Simulation summary

compound & symmetry & case & functional & electron affinity (EA) [eV] \\
\hline
RbKSe$_5$(010) surface & Cm & thickness t = 8.4 Å & HISS & 2.85 \\
GaAl2PSb2 & Cm & (010) surface, 6.3 Å film & r²SCAN & 4.88 \\
Ca$_4$BiTe$_2$Br(100) surface & I4/mmm & thickness t = 6.3 Å & GAM & 2.73 \\
YCuS$_2$(11$\bar{2}$0) surface & P3m1 & thickness t = 3.9 Å & PBEsol & 2.97 \\